Simulation summary

Formula & Space group & Theory & Remark & Result \\
\hline
ordered In$_{0.75}$Al$_{0.25}$Sb & #6 & r²SCAN & without LO-TO splitting & highest-frequency Γ mode without LO–TO splitting 298 cm^-1 \\
O$_{5}$Y$_{2}$Zr & #63 & HSE06 & - & calculated E$_{g}$ 3.49 eV \\